DFT results

Ca5MgLa4 [P2/m] / DFT-PBEsol / mean Ca–neighbor distance (12 nearest neighbors): 3.723 angstrom / mean Mg–neighbor distance (12 nearest neighbors): 3.667 angstrom